Q: What does PBEsol ΔSCF on r2SCAN+rVV10 geometries give for a C atom (bonded to 3 H and N; one of 2 alike) of intact adsorbed SiMe3(NMe2) on adsorbate-free Ru (0001) facet (at a coverage of 0.99/nm²) (remark: not checked against measurements)?
A: The C 1s binding energy plus the adsorbate-free surface's work function, minus the 1s binding energy of C bonded to 3 H and one N in gas-phase Me3SiNMe2 is -0.58 eV.